Calculated properties

[r2SCAN+rVV10] trigonal Ge2Sb2Se5 (P-3m1, trigonal): VB1–VB2 splitting = 0.60 eV
[r²SCAN] triclinic CaZrGeO5 (P-1, triclinic): VB1–VB2 splitting = 0.03 eV
[r2SCAN+rVV10] LaHCl2 (R3m): VB1–VB2 splitting = 0.59 eV
[r2SCAN+rVV10] monoclinic Cs2DyTmSe4 (P2/m, monoclinic): VB1–VB2 splitting = 0.00 eV
[r2SCAN+rVV10] PbZnBr4 (I41/amd): VB1–VB2 splitting = 0.00 eV
[r2SCAN+rVV10] orthorhombic ordered Rb0.5Li0.5NdSe2 (Cmcm, orthorhombic): VB1–VB2 splitting = 0.00 eV
[r2SCAN+rVV10] trigonal Bi4As2Se3 (P-3m1, trigonal): VB1–VB2 splitting = 0.19 eV
[r²SCAN] orthorhombic Rb2Li14Pd3O14 (Immm, orthorhombic): VB1–VB2 splitting = 0.04 eV
[r2SCAN+rVV10] tetragonal Cs2TaSeCl5 (I4mm, tetragonal): VB1–VB2 splitting = 0.00 eV
[r2SCAN+rVV10] rhombohedral AcBr2F (R3m, rhombohedral): VB1–VB2 splitting = 0.25 eV
[r2SCAN+rVV10] triclinic C17H14N4OS (P-1, triclinic): VB1–VB2 splitting = 0.10 eV
[r²SCAN] triclinic LiNbAs2O7 (P1, triclinic): VB1–VB2 splitting = 0.62 eV
[r²SCAN] TlAcO3 (P21/m): VB1–VB2 splitting = 0.03 eV
[r²SCAN] monoclinic RbCrUO6(NO3) (P2_1/c, monoclinic): VB1–VB2 splitting = 0.00 eV
[r2SCAN+rVV10] orthorhombic C6H14Cl4N4 (Pnnm, orthorhombic): VB1–VB2 splitting = 0.00 eV
[r²SCAN] monoclinic PdNb2O6 (C2/c, monoclinic): VB1–VB2 splitting = 0.00 eV
[r2SCAN+rVV10] monoclinic Rb2VSe2S (C2/m, monoclinic): VB1–VB2 splitting = 0.94 eV
[r2SCAN+rVV10] orthorhombic Ba2OBr2 (Ibam, orthorhombic): VB1–VB2 splitting = 0.03 eV
[r2SCAN+rVV10] rhombohedral K2LiSbBr6 (R-3, rhombohedral): VB1–VB2 splitting = 0.81 eV
[r2SCAN+rVV10] rhombohedral TlAcSe2 (R-3m, rhombohedral): VB1–VB2 splitting = 0.94 eV
[r2SCAN+rVV10] triclinic C26H42N4 (P-1, triclinic): VB1–VB2 splitting = 0.49 eV
[r2SCAN+rVV10] RbKBeBr4 (P21/m): VB1–VB2 splitting = 0.01 eV
[r2SCAN+rVV10] orthorhombic Ca11AlSb9 (Iba2, orthorhombic): VB1–VB2 splitting = 0.00 eV
[r2SCAN+rVV10] trigonal CsPd2Te3 (P-3m1, trigonal): VB1–VB2 splitting = 0.40 eV